Al$_{4}$Ba$_{2}$GaSi$_{3}$ (#115); DFT-r2SCAN; electrons per atom (filled shells, Ba 5p) 5.9; band centre from the Fermi level (filled shells, Ba 5p) -14.06 eV; electrons per atom (filled shells, Ga 4s) 1.2; band centre from the Fermi level (filled shells, Ga 4s) -6.35 eV; electrons per atom (filled shells, Ga 4p) 2.4; band centre from the Fermi level (filled shells, Ga 4p) -3.18 eV
Bi$_{2}$CaF$_{4}$S$_{2}$ (#139); r2SCAN shifted to the HSE06 gap; refractive index at 589 nm (across c) 3.34; refractive index at 589 nm (along c) 2.53
goethite (iron oxyhydroxide); r2SCAN+U; electrons per atom (filled shells, Fe 3d) 5.6; band centre from the valence band top (filled shells, Fe 3d) -5.71 eV; electrons per atom (filled shells, O 2p) 5.2; band centre from the valence band top (filled shells, O 2p) -3.31 eV; electrons per atom (filled shells, H 1s) 0.3; band centre from the valence band top (filled shells, H 1s) -6.59 eV
AsCrO$_{6}$Pb (#149); DFT-HSE06; theoretical least direct gap 0.98 eV; theoretical band gap with spin-orbit coupling 0.95 eV
Ba$_{2}$IrO$_{6}$ (#186); DFT-r2SCAN; shear modulus 32.2 GPa; Young's modulus 84.6 GPa; Poisson ratio 0.31; density 7.08 g/cm³; hydrostatic bulk modulus 75.3 GPa; universal anisotropy index 0.05
Zn3V2O8 (Cmce); DFT-r2SCAN; elastic constant (C44) 60.1 GPa; elastic constant (C55) 67.3 GPa; elastic constant (C66) 37.9 GPa
ordered Hf$_{0.5}$Ti$_{0.5}$SiAs (#99); DFT-r2SCAN (remark: metallic, and in good metals electrons carry most of the heat); bulk over shear modulus 1.41; longitudinal sound speed 5.98 km/s; transverse sound speed 3.61 km/s; mean sound speed 3.99 km/s; Debye temperature 465 K; minimum lattice thermal conductivity 1.1 W/(m K)
Ba3Nb2S9 (P21/c); r2SCAN+rVV10; mean Bader charge (Ba) 1.53 e; mean Bader charge (Nb) 1.97 e; mean Bader charge (S) -0.95 e
Bi$_{7}$O$_{18}$Ta$_{3}$ (#12); DFT-r2SCAN; hydrostatic bulk modulus 70.9 GPa
Bi$_{4}$Mn$_{2}$Nb$_{4}$O$_{23}$Sr$_{4}$ (#12); r2SCAN+U; nearest neighbours (Nb–O) 1.87 Å; nearest neighbours (Mn–O) 1.91 Å; nearest neighbours (Bi–O) 2.22 Å; nearest neighbours (Sr–O) 2.50 Å
As$_{2}$CuSc$_{6}$ (#189); DFT-r2SCAN; resistivity times mean free path along worst axis 52.9 ×10⁻¹⁶ Ω m²; spin polarisation of current 43 %
Ag$_{2}$C$_{4}$N$_{4}$S$_{4}$Zn (#15); DFT-r2SCAN; elastic constant (C11) 43.1 GPa; elastic constant (C12) 17.1 GPa; elastic constant (C13) 7.8 GPa; elastic constant (C22) 21.3 GPa; elastic constant (C23) 5.6 GPa; elastic constant (C33) 11.9 GPa
C$_{10}$H$_{21}$ClCuN$_{3}$Si (#2); r2SCAN+rVV10; field gradient Vzz (Cu) -12.1 ×10²¹ V/m²; field gradient's asymmetry (Cu) 0.25; quadrupole coupling size (Cu) 64.2 MHz; highest NQR line (Cu) 32.5 MHz; field gradient Vzz (Si) 4.75 ×10²¹ V/m²; field gradient's asymmetry (Si) 0.35
KLuPo2 (P63/mmc); DFT-HSE06; theoretical least direct gap 2.13 eV; theoretical band gap with spin-orbit coupling 0.85 eV; theoretical least direct gap with spin-orbit coupling 1.23 eV
GdInO3 (Pnma); DFT-r2SCAN; energy above hull 26 meV/atom; cohesive energy 5.75 eV/atom; density 8.05 g/cm³
As$_{2}$CaMnRu (#119); DFT-r2SCAN; states at the Fermi level per eV per atom of its element (Ca 3d) 0.25; states at the Fermi level per eV per atom of its element (Mn 3d) 0.38; states at the Fermi level per eV per atom of its element (Ru 4d) 0.88; states at the Fermi level per eV per atom of its element (As 4s) 0.043; states at the Fermi level per eV per atom of its element (As 4p) 0.30
Cs$_{3}$FRb (#14); r2SCAN+rVV10; mean Bader basin volume (Cs) 74.9 Å³; mean Bader basin volume (Rb) 165.1 Å³; mean Bader basin volume (F) 21.5 Å³
CsRbSn2Bi2 (P3m1); r2SCAN+rVV10; electrons per atom (filled shells, Sn 5p) 2.6; band centre from the valence band top (filled shells, Sn 5p) -2.21 eV; electrons per atom (filled shells, Bi 6s) 1.8; band centre from the valence band top (filled shells, Bi 6s) -10.98 eV; electrons per atom (filled shells, Bi 6p) 3.6; band centre from the valence band top (filled shells, Bi 6p) -2.39 eV
C$_{3}$HfZr$_{2}$ (#164); DFT-r2SCAN; mean Bader basin volume (Hf) 11.3 Å³; mean Bader basin volume (Zr) 11.4 Å³; mean Bader basin volume (C) 14.4 Å³
Al$_{5}$Ba$_{3}$InSr$_{2}$ (#187); DFT-r2SCAN; net moment 0.0 μB per atom
C$_{12}$H$_{19}$N$_{3}$O$_{5}$ (#5); r2SCAN+rVV10 shifted to the HSE06 gap; refractive index at 589 nm (along b) 1.54; refractive index at 589 nm (nearly perpendicular to the bc plane) 1.68; refractive index at 589 nm (at 10° from c) 1.79
Cu₂CeBa₂Te₅ (C2/m); r2SCAN+rVV10; energy of formation -1.3 eV per atom
Li2AcInO4 (I-42m); DFT-r2SCAN; quadrupole coupling size (In) 7.72 MHz; highest NQR line (In) 1.29 MHz; field gradient Vzz (Ac) -3.28 ×10²¹ V/m²; field gradient's asymmetry (Ac) 0.00; field gradient Vzz (O) 5.47 ×10²¹ V/m²; field gradient's asymmetry (O) 0.13
Zr4IrBi2 (I4/mcm); DFT-r2SCAN; electrons per atom (filled shells, Bi 6p) 3.7; band centre from the Fermi level (filled shells, Bi 6p) -2.84 eV